DFT results

TASK on r2SCAN geometries run on heavily doped ZnTe (F-43m) with 3.12% substitution of Te by Br ([Br] = 5.6×10²⁰ cm⁻³), periodic array of neutral dopants, at the undoped r2SCAN+rVV10 lattice, no spin-orbit coupling (remark: the same calculation in HSE06 missed its lab check) finished: band-filling shift of the absorption edge for as many electrons in the rigid bands of the dopant-free host = 0.527 eV, rigid-band electron optical effective mass of the undoped host at equal carrier density = 0.271 mₑ, unscreened Drude plasma frequency of the pure host with equivalent rigid-band electron doping = 1.68 eV
DFT (r2SCAN) run on hexagonal La2O3 [P-3m1], N on O's site next to a vacancy of La, charge +2, at a 4-fold site of O, C1 symmetry, local vibrational mode: the 3rd highest of 3 finished: squared amplitude of the normalised mass-weighted eigenvector on one O atom at a distance of 1.27 Å from the defect N = 0.43, squared amplitude of the normalised mass-weighted eigenvector on one O atom at a distance of 1.25 Å from the defect N = 0.38, mode kinetic energy fraction on the defect N = 0.18
r2SCAN + T-matrix and Boltzmann transport run on monoclinic HfO2 [No. 14], P incorporated on the O sublattice, threefold O site, charge +1, P relaxed off the site, like an interstitial beside a vacancy, no free-carrier scattering, 1e20 defects/cm³, averaged over directions (remark: this method missed its lab check on dopants that give free carriers; the defect's scattering is probably a little low; the host's anharmonic force constants fit less well than usual) finished: κL (300 K, defect IFC perturbation only) = 10.2 W m⁻¹ K⁻¹
RPBE//rev-vdW-DF2 run on the reaction CH3CH2OH* → CH2CH2OH* + H* on Ru(0001) precovered with 3.1 Me-amd per nm², 1.59 nm² cell, Me-amd: N,N'-dimethylacetamidinate finished: reverse activation energy relative to the separately adsorbed products = 0.53 eV, transition-state energy referenced to the vapor-phase reactant = 2.60 eV
r2SCAN ΔSCF on r2SCAN+rVV10 geometries run on uncovered (111) face of iridium, O atom (bonded to W, and to Ir of the surface) of intact adsorbed WOCl4, coverage 0.98 per nm² (remark: its lab check passed, but had no case like this; partly dissociated, with a bond stretched by over 18%; at best metastable, as a reacted form is lower) finished: binding energy of the O 1s photoemission line (zero at the Fermi level, calibrated using one measured line) = 530.23 eV
RPBE//r2SCAN+rVV10 run on Si–Co–Si-terminated CoSi2(111) dosed from the pristine state to 3.6 adsorbed N per nm², reaction N(g) → N(surface), 1.10 nm² cell (remark: not checked against measurements; a rebuilt layer, which a real surface needn't reach; this coverage is unstable against its neighbours, or a lower structure was missed) finished: mean energy change of the reaction on going from zero to this coverage = -4.91 eV
PBEsol ΔSCF on r2SCAN+rVV10 geometries run on adsorbate-free Si(100) with buckled Si-Si dimers in a p(2×2) arrangement, F atom (bonded to S; one of 4 alike) of intact adsorbed SF4, coverage 0.85 per nm² (remark: not checked against measurements; at best metastable, as a reacted form is lower) finished: F 1s BE shift from the 4-atom average of F bonded to S in gas-phase SF4 = -4.22 eV
PBE0-D3(BJ)/SMD//B3LYP-D4 run on Si–Ge bond cleavage in Si(GeH3)(OH)2-GeH3 (a cluster model of SiGe) by H3PO4 in aqueous solution, 3 further explicit waters, etchant at 1 mol/L, associative path (remark: this method missed its lab check) finished: relative Gibbs energy of intermediate 1 (adduct, 25 °C, separated reactants = 0) = 50.8 kJ mol⁻¹
PBE0-D3(BJ) on r2SCAN+rVV10 geometries run on amorphous CaMgSi2O6, one triplet O2 molecule, at one cell's bottleneck, in a ring of 1 Ca, 5 Si and 6 O atoms, centred 1.24 Å from the nearest atom of the undisturbed glass, closest contact O to Ca 2.34 Å (remark: not checked against measurements; a learned potential made the glass; bonds of the glass change; the search can miss sites where the gas takes an electron or reacts; a lower path may be missing) finished: activation energy of permeability (peak of the lowest-barrier path across the glass, gas-phase reference) = 2.65 eV, overall diffusion barrier along the optimal minimum-energy path (MEP) through the glass, referenced to the lowest-energy site = 2.16 eV
HSE06 on r2SCAN geometries run on non-crystalline In–Ga–Zn oxide with [In]:[Ga]:[Zn] = 3:1:1, In atom (bonded to 6 O at 2.16 to 2.34 Å), defect-free, quenched sample 6 (remark: such values missed their lab check, which had only other elements; a learned potential made the glass; the sign means little, as η is near 1) finished: ¹¹⁵In NQCC (C_Q) = 109 MHz
r2SCAN+rVV10 run on initially bare tetragonal SrTiO3(001), SrO-ended, after adsorbing 2.5 HF per nm², 1.21 nm² cell finished: average Bader charge on added F atoms coordinated to 2 Sr = -0.85 e, mean F-Sr bond length for added F bonded to 2 Sr = 2.433 Å
HSE06 on r2SCAN geometries run on GaSb (F-43m) at 6.25% Se occupancy of the Sb site (1.1×10²¹ Se atoms per cm³), periodic array of neutral dopants, at the undoped r2SCAN+rVV10 lattice, no spin-orbit coupling (remark: this method missed its lab check) finished: band-filling shift of the absorption edge for as many electrons in the rigid bands of the dopant-free host = 0.681 eV, rigid-band electron optical effective mass of the undoped host at equal carrier density = 0.203 mₑ, unscreened Drude plasma frequency of the pure host with equivalent rigid-band electron doping = 2.73 eV